CdZn2SSe2 (Cm), [100] axis strained uniaxially by +2% | DFT (r2SCAN) | longest Cd bond length in the first coordination shell 2.664 Å | average transverse strain -0.552 %
CdBe3S3Se (Pmm2), [100] axis strained uniaxially by +1.5% | hybrid DFT (HSE06) | longest Cd bond length in the first coordination shell 2.505 Å | average transverse strain -0.335 %
CdZn7Se2Te6 (Pmm2) | DFT (r2SCAN) | longest Cd bond length in the first coordination shell 2.782 Å
Sr4CdHgAs4 (Cm), -0.5% biaxial strain in the (001) plane | hybrid DFT (HSE06) | longest Cd bond length in the first coordination shell 2.863 Å | lattice strain Δd/d0 of the (001) planes 0.498 %
alpha-CdP2, [010] axis strained uniaxially by -1.5% | DFT (r2SCAN) | longest Cd bond length in the first coordination shell 2.605 Å | average transverse strain 0.493 %
Cd3ZnSe3Te (Pm), -2.4% biaxial strain in the (010) plane | hybrid DFT (HSE06) | longest Cd bond length in the first coordination shell 2.803 Å | lattice strain Δd/d0 of the (010) planes 2.542 %